Computed values

Task: estimate the DFT-PBE result for Sn3Ge5 (P3m1).
Answer: volume 28.4 Å³ per atom